zirconia (ZrO<sub>2</sub>) (#29), +0.5% biaxial strain in the (010) plane | DSH | calculated band gap: 6.47 eV [measured: ZrO2 (phase not stated): band gap 5.8 eV (gate oxide)]
Zn<sub>4</sub>SeS<sub>2</sub>Te (#82), +1% biaxial strain in the (100) plane | HISS | calculated band gap: 2.98 eV